{"formula": "Mg4TaNbN6", "sg": "C2, #5", "xc": "TPSS", "remark": "doubtful: it includes the strain energy of another functional's geometry", "energy relative to the composition-weighted average of Mg2TaN3 and Mg2NbN3 in their C2/c forms [meV/atom]": 0.134}